{"compound": "hydroxylated α-Al2O3(0001) termination with 15.3 μ-OH/nm²", "system": "surface O atom (bonded to H and 2 Al, and to Cr of the adsorbate; donating 2 H bonds to O; 0.2 Å above the adsorbate-free surface's top heavy atom) beside the adsorbed product of the step Cr(CO)6 → Cr(CO)5* + CO, 0.73 nm⁻² coverage", "method": "r2SCAN ΔSCF on r2SCAN+rVV10 geometries", "remark": "its lab check passed, but had no case like this; the product may have lower forms", "O 1s binding energy (referenced to the vacuum level of the adsorbate-free surface, calibrated to one measured line) [eV]": 535.77, "O 1s core-level shift with respect to the substrate line [eV]": 1.53, "O 1s CLS in the initial-state approximation, relative to the substrate peak [eV]": 1.33, "final-state (screening) contribution to the O 1s binding energy shift from the substrate line [eV]": 0.20}
{"compound": "(001)-oriented anatase TiO2 after surface hydroxylation (4.7 × 10¹⁴ terminal OH groups/cm²)", "system": "surface O atom (bonded to Ti, and to Si of the adsorbate; accepting an H bond from O; 0.1 Å above the adsorbate-free surface's top heavy atom) beside the adsorbed product of the step O-H* + SiCl4 → O-SiCl3* + HCl, 0.78 nm⁻² coverage", "method": "r2SCAN ΔSCF on r2SCAN+rVV10 geometries", "remark": "its lab check passed, but had no case like this; the real surface's full reconstruction is left out; the product may have lower forms", "O 1s binding energy (referenced to the vacuum level of the adsorbate-free surface, calibrated to one measured line) [eV]": 536.88, "O 1s core-level shift with respect to the substrate line [eV]": 1.23, "O 1s CLS in the initial-state approximation, relative to the substrate peak [eV]": 0.19, "final-state (screening) contribution to the O 1s binding energy shift from the substrate line [eV]": 1.04}
{"compound": "bare (001) surface of monoclinic HfO2", "system": "surface O atom (bonded to 2 Hf; level with the adsorbate-free surface's top heavy atom) beside intact adsorbed B2H6, 0.95 nm⁻² coverage", "method": "r2SCAN ΔSCF on r2SCAN+rVV10 geometries", "remark": "its lab check passed, but had no case like this; the surface is metastable, as it has a lower form; at best metastable, as a reacted form is lower; a bond of the surface opens", "O 1s binding energy (referenced to the vacuum level of the adsorbate-free surface, calibrated to one measured line) [eV]": 535.04, "O 1s core-level shift with respect to the substrate line [eV]": -1.00, "O 1s CLS in the initial-state approximation, relative to the substrate peak [eV]": -1.01, "final-state (screening) contribution to the O 1s binding energy shift from the substrate line [eV]": 0.01}
{"compound": "α-cristobalite SiO2(101) with 4.9 single silanols per nm²", "system": "surface O atom (bonded to Si, and to V of the adsorbate; 0.1 Å above the adsorbate-free surface's top heavy atom) beside the adsorbed product of the step O-VOCl2* + H2O → O-VOCl(OH)* + HCl (earlier: VOCl3 binds at O-H and loses Cl as HCl), coverage 0.61 per nm²", "method": "PBEsol ΔSCF on r2SCAN+rVV10 geometries", "remark": "its lab check passed, but had no case like this; the product may have lower forms", "O 1s binding energy (referenced to the vacuum level of the adsorbate-free surface, calibrated to one measured line) [eV]": 537.59, "O 1s core-level shift with respect to the substrate line [eV]": -0.35}
{"compound": "uncovered (100) face of Si0.5Ge0.5, reconstructed into asymmetric dimers with primitive (2×2) periodicity", "system": "O atom (in C5MoO5; bonded to C; one of 5 alike) of reacted Mo(CO)6 (split into C5MoO5 (on Ge and Si) and CO (on Si)), 0.82 nm⁻² coverage", "method": "HSE06 ΔSCF on r2SCAN+rVV10 geometries", "remark": "its lab check passed, but had no case like this; one random arrangement of the alloy; other products may be lower; less sure, as electrons probably drifted into a level that the hole pulls down", "O 1s binding energy (referenced to the vacuum level of the adsorbate-free surface, calibrated to one measured line) [eV]": 537.92}
{"compound": "ZrO2(001) (monoclinic, hydroxylated, bridging OH at 7.5 nm⁻²)", "system": "O atom (in C2H3O2; bonded to C, and to Zr of the surface) of reacted acetic acid (split into C2H3O2 (on Zr) and H (on O)), 0.93 nm⁻² coverage", "method": "r2SCAN ΔSCF on r2SCAN+rVV10 geometries", "remark": "its lab check passed, but had no case like this; other products may be lower", "O 1s binding energy (referenced to the vacuum level of the adsorbate-free surface, calibrated to one measured line) [eV]": 536.57, "O 1s core-level shift with respect to the substrate line [eV]": 1.55, "O 1s CLS in the initial-state approximation, relative to the substrate peak [eV]": 0.32, "final-state (screening) contribution to the O 1s binding energy shift from the substrate line [eV]": 1.23}
{"compound": "pristine (10-10)-oriented slab of wurtzite-phase ZnO", "system": "surface O atom (bonded to 3 Zn, and to Al of the adsorbate; 0.1 Å above the adsorbate-free surface's top heavy atom; O-Zn 1.94 to 2.08 Å, O-adsorbate Al 1.88 Å) beside the adsorbed product of the step AlMe2(OiPr) → AlMe(OiPr)* + Me*, 0.75 nm⁻² coverage", "method": "PBEsol ΔSCF on r2SCAN+rVV10 geometries", "remark": "its lab check passed, but had no case like this; the product may have lower forms", "O 1s binding energy (referenced to the vacuum level of the adsorbate-free surface, calibrated to one measured line) [eV]": 536.14, "O 1s core-level shift with respect to the substrate line [eV]": 0.52}
{"compound": "dimerized Si(100) (2×1) with a monolayer of Cl, one on each dimer atom", "system": "O atom (in CH2O; bonded to C, and to Si of the surface) of reacted HCHO (inserted into a surface Si-Si bond), 0.85 nm⁻² coverage", "method": "PBEsol ΔSCF on r2SCAN+rVV10 geometries", "remark": "other products may be lower", "O 1s binding energy (referenced to the vacuum level of the adsorbate-free surface, calibrated to one measured line) [eV]": 537.39}
{"compound": "amorphous Ta2O5 bearing 4.7 OH groups per square nanometer", "system": "surface O atom (bonded to 2 Ta; 1.9 Å below the adsorbate-free surface's top heavy atom) beside the adsorbed product of the step O-H* + O-Ti(NMe2)3* → (O)2Ti(NMe2)2* + HNMe2 (earlier: Ti(NMe2)4 binds at O-H and loses NMe2 as HNMe2), 0.79 nm⁻² coverage", "method": "HSE06 ΔSCF on r2SCAN+rVV10 geometries", "remark": "its lab check passed, but had no case like this; one small patch, and a learned potential made the glass; the surface is metastable, as it has a lower form; the product may have lower forms", "O 1s binding energy (referenced to the vacuum level of the adsorbate-free surface, calibrated to one measured line) [eV]": 534.95, "O 1s core-level shift with respect to the substrate line [eV]": -0.36}
{"compound": "NH/TiN(111) (1 ML, bulk-continuation N sites)", "system": "O atom (bonded to Ru, and to Ti of the surface; one of 2 alike) of intact adsorbed RuO4, 1.08 nm⁻² coverage", "method": "PBEsol ΔSCF on r2SCAN+rVV10 geometries", "remark": "its lab check passed, but had no case like this; an idealized termination; a bond of the surface opens", "O 1s binding energy (referenced to the Fermi level, calibrated to one measured line) [eV]": 529.86}
{"compound": "m-HfO2(010) clad between Pt(111) electrode layers", "system": "O atom (bonded to 1 Si at 1.75 Å and 3 Hf at 2.17 to 2.35 Å; bonded to the added Si; 4.1 Å into the monoclinic HfO2(010) from the electrode's outer plane) at Si on Hf's site (3.2 Å into the monoclinic HfO2(010) from the electrode's outer plane) in a stack", "method": "r2SCAN ΔSCF", "remark": "atoms' shifts narrowly missed their lab check; one small model of the interface; atoms move off their sites; the oxide's binding energies are probably too high", "O 1s BE (vs. EF, calibrated to one measured line) [eV]": 531.35}
{"compound": "GaN(10-10) with one OH on each surface Ga atom and one H on each surface N atom", "system": "surface O atom (bonded to H, and to Si of the adsorbate; accepting an H bond from N, donating an H bond to O; 0.9 Å above the adsorbate-free surface's top heavy atom) beside reacted SiMe3Cl (split into C3H10OSi (with OH from the slab, with no bond to the surface) and Cl (on Ga)), 1.01 nm⁻² coverage", "method": "r2SCAN ΔSCF on r2SCAN+rVV10 geometries", "remark": "its lab check passed, but had no case like this; other products may be lower", "O 1s binding energy (referenced to the vacuum level of the adsorbate-free surface, calibrated to one measured line) [eV]": 536.15}
{"compound": "adsorbate-free β-Si3N4(10-10)", "system": "O atom (bonded to 2 H, and to Si of the surface) of intact adsorbed H2O, 0.76 nm⁻² coverage", "method": "PBEsol ΔSCF on r2SCAN+rVV10 geometries", "remark": "its lab check passed, but had no case like this; less sure, as electrons probably drifted into a level that the hole pulls down", "O 1s binding energy (referenced to the vacuum level of the adsorbate-free surface, calibrated to one measured line) [eV]": 542.84}
{"compound": "Ge(100)-(2×1), with one OH and one H on each dimer, and every OH on the same side of the row", "system": "surface O atom (bonded to Ge, and to In of the adsorbate; level with the adsorbate-free surface's top heavy atom) beside the adsorbed product of the step O-H* + InMe3 → O-InMe2* + CH4, coverage 0.78 per nm²", "method": "HSE06 ΔSCF on r2SCAN+rVV10 geometries", "remark": "its lab check passed, but had no case like this; the product may have lower forms", "O 1s binding energy (referenced to the vacuum level of the adsorbate-free surface, calibrated to one measured line) [eV]": 533.85}